Calculated properties

Within LAK on r2SCAN geometries, an O atom (bonded to 3 In and 1 Zn; 2.35 Å from the defect) at interstitial H (charge +1; as a hydroxyl; nearest metals In at 2.4 Å, In at 2.6 Å, In at 2.7 Å, Zn at 2.7 Å and In at 3.1 Å) in amorphous InGaZnO_x (In/Ga/Zn molar ratio 4/1/1) (remark: such values missed their lab check; a learned potential made the glass) is found to have a C_Q (e²qQ/h) of ¹⁷O of 2.40 MHz.
Within harmonic transition-state theory on optB88-vdW//rev-vdW-DF2, the reaction OH* → H* + O* on Si-terminated C54-TiSi2(111) (remark: the same calculation in rev-vdW-DF2 missed its lab check on barriers) is found to have a log10 of the forward rate constant in s⁻¹ at 200 °C of 7.0, a log10 of the forward rate constant in s⁻¹ at 300 °C of 8.0, a log10 of the forward rate constant in s⁻¹ at 400 °C of 8.8 and a base-10 logarithm of the per-site reverse rate constant in s⁻¹ at 300 °C and unit coverages of 2.3.
Within r2SCAN, an O atom (bonded to 4 Zn; 2.77 Å from the defect) at interstitial H (charge -1; as H on metal; nearest metals Zn at 1.8 Å, In at 1.9 Å, Zn at 3.0 Å, Zn at 3.1 Å and In at 3.2 Å) in amorphous InGaZnO_x (In/Ga/Zn molar ratio 4/2/3) (remark: not checked against measurements; a learned potential made the glass; usually not the lowest form at this charge; without the cell's charged background, about 0.2 eV higher per unit of positive charge; with the core hole its sign may differ) is found to have an O 1s binding energy shift in the initial-state approximation, relative to the O mean in the pristine film of -0.26 eV and an initial-state O 1s core-level binding energy shift relative to the same atom in the defect-free structure of -0.15 eV.
Within transition-state theory on r2SCAN+rVV10, tetrakis(dimethylamido)hafnium adsorbed on a full inhibitor layer of methanesulfonic acid (bound by MeSO3H + OH* → CH3SO3* + H2O; 3.4 per nm²), less one molecule per cell, on amorphous SiO2 with 4.1 OH per nm² (1.45 nm² cell, gas at 10 Pa) (remark: not checked against measurements; one patch of a glass that a learned potential made; the slab has a lower form; with estimated vibrations) is found to have a log₁₀ of the equilibrium fractional surface coverage of the undissociated molecule at 250 °C, reactions excluded of -11.8.
the Σ9 (114)[1-10] symmetric tilt grain boundary in CsCl-type NiAl was studied in LAK + Landauer transport (remark: the same calculation in r2SCAN missed its lab check on pure metals' clean boundaries), where its resistance–area product (RA) equals 0.519 fΩ m², its electron reflection coefficient R (mean) equals 34.1 % and its G/A (Landauer) equals 0.6584 ×10¹⁵ S/m².
LaAl2Ge2 (space group P-3m1) (r2SCAN structure) was studied in LAK + Boltzmann transport with a constant mean free path (remark: the same calculation in r2SCAN missed its lab check; so anisotropic that a polycrystal's value can lie far from the mean), where its apparent charge-carrier density from the modulus of the mean Hall constant at 295 K equals 1.48 ×10²² cm⁻³ and its Hall-effect mobility at 295 K per nm of carrier mean free path equals 2.24 cm² V⁻¹ s⁻¹.
The (111) CTB in CdTe (space group F-43m, #216) (a rotation twin, with 10×10²⁰ free holes per cm³) was studied in PBEsol on r2SCAN geometries (remark: not checked against measurements), where its planar fault energy equals 6.7 mJ/m².
Cd on Hf's site in monoclinic HfO2 (space group P21/c) (net spin 2 μB at charge +2 and 1 μB at charge +1) was studied in HISS (remark: the same atoms are lower as another defect; the carrier changes its orbital on the way; the host also self-traps holes; from an extrapolated curve; such barriers missed their lab check, and real ones can be far lower), where its ΔEb for hole capture, q = +1 (classical, from potential energy curves along the configuration coordinate) equals 0.06 eV.
Within r2SCAN+rVV10, the reaction La-O + H2O → La-OH + H-O of one molecule with one La-O bond in vitreous La2Si2O7 (at one 2.64 Å bond picked as typical, with the attacked La bonded to 8 O, and the leaving O to 1 Si and 3 La at angles of 94°, 98° and 113° to the bond, in the product) (remark: a learned potential made the glass; other bonds change too; the attacked bond doesn't fully break) is found to have a Bader charge on the attacked La atom of 2.23 e, a Bader effective charge of the departing O atom of -1.52 e, a Bader charge q of the O from the incoming molecule of -1.36 e and a q_Bader(transferred H) of 0.66 e.
the gas-phase dissociative electron attachment e⁻ + GaCl2(dmp) → GaCl2⁻ + dmp (dmp: 3-dimethylaminopropyl) was studied in r2SCAN-D4//ωB97X-D3(BJ) (remark: not checked against measurements), where its 0 K thermochemical threshold energy equals 0.96 eV.
Within rev-vdW-DF2, D022 Al3Ti is found to have a heat of formation at 298 K from harmonic phonons of -0.400 eV/atom.
Within PBEsol, wurtzite Ga0.75Sc0.25N with 12.5% Y on the cation sublattice (stress-free, one quasi-random Ga30Sc12Y6N48 cell) (remark: not checked against measurements) is found to have a kt^2 of 16.4 %.
An In atom (bonded to 5 O; 3.85 Å from the defect) at interstitial H (charge -1; as a hydroxyl; nearest metals Ga at 2.3 Å, Ga at 2.4 Å, Ga at 2.5 Å, In at 2.5 Å and In at 2.8 Å) in amorphous InGaZnO_x (In/Ga/Zn molar ratio 2/3/1) was studied in LAK on r2SCAN geometries (remark: such values missed their lab check, which had only other elements; a learned potential made the glass; it may ionize in a larger cell; metals trap two of the electrons, and in HSE06 such forms are almost never as stable as charge +1), where its ¹¹⁵In NMR quadrupolar coupling parameter C_Q equals -178 MHz.
The reaction SiH4(g) → SiH3* + H* (dissociative adsorption) at the two atoms of one dimer (bare Ge and bare Ge) on clean Si0.75Ge0.25(001)-(2×1) surface, pseudomorphically strained to Si (−1.0% strain) (2.36 nm² cell) was studied in transition-state theory on r2SCAN+rVV10 (remark: this method missed its lab check on barriers; one random arrangement of the alloy), where its log rate (base 10, s⁻¹ per free site) with the gas at 1 Torr as the initial state, at 400 °C equals 1.5, its log rate (base 10, s⁻¹ per free site) with the gas at 1 Torr as the initial state, at 600 °C equals 2.0, its log rate (base 10, s⁻¹ per free site) with the gas at 1 Torr as the initial state, at 800 °C equals 2.3, its log rate (base 10, s⁻¹ per free site) with the gas at 1 Torr as the initial state, at 1000 °C equals 2.6, its log10 of the surface reaction rate constant in s⁻¹, starting from the adsorbed state, at 400 °C equals 8.2 and its log10 of the surface reaction rate constant in s⁻¹, starting from the adsorbed state, at 600 °C equals 9.2.
Within HSE06, interstitial C in rutile (TiO2) (remark: a lower state may be missing; this method missed its lab check on levels) is found to have a FWHM at 300 K of the luminescence from hole capture by a centre of charge +3 of 0.73 eV.
the electron-induced loss of a singly charged fluorine cation from gas-phase WF3(OH) leaving neutral WF2(OH) and 2 free electrons was studied in PBE0-D3(BJ)//ωB97X-D3(BJ) (remark: not checked against measurements; a ground state's spin is unsure), where its 0 K thermochemical threshold energy equals 22.70 eV.
Within PBEsol, a N substitutional on O in alpha-Al2O3 (charge +5, N relaxed off the site, like an interstitial beside a vacancy) is found to have a smallest eigenvalue of the on-site force-constant matrix of N of 7.0 eV/Å², an on-site IFC of N (intermediate axis) of 48.4 eV/Å² and a maximum principal value of the onsite force-constant tensor Φii of the nitrogen atom of 51.4 eV/Å².
the electron-induced loss of a singly charged fluorine cation from gas-phase BH2F leaving neutral BH2 and 2 free electrons was studied in CCSD(T)//ωB97X-D3(BJ) (remark: not checked against measurements), where its 0 K thermochemical threshold energy equals 24.59 eV.
Interstitial B in 4H-SiC (space group P63mc, #186) (in its lowest form at each charge) was studied in HSE06 (remark: not checked against measurements), where its ε(+2/+1) − E_VBM at ΔV/V = -1.5% (hydrostatic) equals 1.434 eV, its ε(+2/+1) − E_VBM at ΔV/V = +1.5% (hydrostatic) equals 1.440 eV, its (+2/+1) charge transition level above the VBM at -2% biaxial strain in the (001) plane equals 1.297 eV, its (+2/+1) charge transition level above the VBM at +2% biaxial strain in the (001) plane equals 1.373 eV, its thermodynamic transition level ε(+2/+1) relative to the valence band maximum, uniaxial stress along [100] giving -1% strain equals 1.359 eV and its thermodynamic transition level ε(+2/+1) relative to the valence band maximum, uniaxial stress along [100] giving +1% strain equals 1.408 eV.
The etch step SF6(g) → F (on 3 Mo) + SF5 (near the surface, with no covalent bond to it), where the SF5 is held as an anion (SF6 breaking its S-F bond) on monolayer MoS2, with one top S in 16 missing (1.40 nm² cell) was studied in r2SCAN+rVV10, where its fluorine–sulfur separation in the transition state for the bond that breaks equals 1.98 Å and its lower limit on the imaginary-mode frequency νi at the saddle point equals 389 cm-1.
Within r2SCAN+rVV10, a free-standing (110) film of 6 cation layers cut from tetragonal (P42/nmc) Hf0.5Zr0.5O2 (indexed on a 3.6 × 3.6 × 5.2 Å cell, Hf and Zr in alternate planes, with 1 × (O replaced by NH) on each face per 26 Å² cell) (remark: not checked against measurements; it may have no barrier to the lower form; only metastable) is found to have an average bond distance in metal layer 1 counting inward from the surface (mean of top and bottom) of 2.097 Å, an average bond distance in metal layer 2 counting inward from the surface (mean of top and bottom) of 2.141 Å and an average bond distance in metal layer 3 counting inward from the surface (mean of top and bottom) of 2.139 Å.
the gas-phase dissociation nBuOH → nPr + CH2OH (parent molecule: 1-butanol) was studied in CCSD(T)//ωB97X-D3(BJ) (remark: not checked against measurements), where its bond dissociation energy at 0 K equals 3.65 eV.
A Sb substitutional on Ga in InGaZnO4 (space group P2/m, #10) (with its cations ordered, net spin 0 μB at charge +2 and 1 μB at charge +1) was studied in r2SCAN (remark: one charge is never the lowest (negative U); from an extrapolated curve; such values missed their lab check), where its Franck–Condon energy EFC in final charge state +1, from the ground-state geometry of initial charge state +2 equals 0.72 eV and its S (q = +1, from the q = +2 geometry) equals 25.
A Ru substitutional on Ga in ZB GaAs was studied in r2SCAN (remark: the spin is unsure), where its unpaired-spin count for q = +1 equals 0.0, its unpaired-spin count for q = 0 equals 1 and its Ru local moment for q = 0 (PAW sphere) equals 0.57 μ_B.